Simulation summary

an O vacancy holding one H in amorphous InGaZnO4 of low density (5.53 g/cm³), mean over 3 sites with 3 In + 1 Ga around the site by hybrid DFT (HSE06) (remark: a learned potential made the glass; not checked against measurements) -> lowest single-hop barrier (charge +1, from H on metal to a hydroxyl) 1.03 eV